First-principles data

hexagonal Zr3RuIr2Ga3 (P-62m) / r²SCAN / density of states at the Fermi level 0.54 per eV per atom